formula  symmetry  theory  EFG asymmetry parameter η at the Rh site
Ir₄RhCo₃  Pmma, orthorhombic  DFT-r2SCAN  0.67